Computed values

calcite-type nickel(II) carbonate | PBE0 (remark: in its own antiferromagnetic order) | net spin moment 0.00 Bohr magnetons per atom
tetragonal Cr5B3 [I4/mcm] | vdW-DF2 | net spin moment 0.00 Bohr magnetons per atom